DFT results

4H-SiC(000-1) surface with every top-layer C capped by one H, after 3.1 H per nm² are exchanged for Br, A = 0.98 nm² per surface cell | r2SCAN+rVV10 (remark: on the hexagonally stacked one of this polytype's two terraces) | mean Bader charge (added Br bonded to 1 C) -0.19 e | mean Br-C bond length (added Br bonded to 1 C) 1.997 Å
InN, Fe_i, RTA at 300 K, q = +2, S = 4/2, n_def = 1×10²⁰ cm⁻³, without phonon–carrier scattering | r2SCAN + T-matrix and Boltzmann transport (remark: this method missed its lab check on dopants that give free carriers; the defect's scattering is probably a little low; leaves out scattering by the defect's spin or reorientation) | phonon frequency (below which 50% of the heat is carried) 1.4 THz | phonon mean free path (below which 50% of the heat is carried) 550 nm
amorphous HfO2/amorphous InGa3Zn2O8 heterostructure, Ga atom (bonded to 4 O at 1.76 to 1.89 Å; 2.8 Å from the defect's centre; 2.0 Å into the amorphous InGa3Zn2O8 from the interface) at an O vacancy with added F (charge +1; 1.1 Å into the amorphous InGa3Zn2O8 from the interface) in a stack | PBEsol ΔSCF on HSE06 geometries (remark: atoms' shifts narrowly missed their lab check; one small model of the interface; includes a wider rearrangement of the stack) | core-level Ga 2p binding-energy shift (relative to the same atom without the defect) 0.28 eV | initial-state part of the Ga 2p shift (relative to the same atom without the defect) 0.27 eV | final-state (screening) part of the Ga 2p shift (relative to the same atom without the defect) 0.01 eV
amorphous In-Ga-Zn oxide (In:Ga:Zn = 1:4:1), Ga atom (bonded to 4 O at 1.82 to 1.89 Å) (the lower in coupling of 2 such), defect-free, quenched sample 3 | r2SCAN with semicore states (remark: such values missed their lab check; a learned potential made the glass) | quadrupole coupling C_Q of ⁷¹Ga -19.5 MHz